tetragonal LaCu2ScO2Se2 (P4mm, no. 99) | DFT-r2SCAN | electron density of states mass: 1.2 m_e | effective density of conduction states at 300 K: 3.2e+19 per cm³ | distance to the next conduction band: 0.93 eV | hole mass: 0.81 m_e | hole density of states mass: 2.2 m_e | effective density of valence states at 300 K: 8.4e+19 per cm³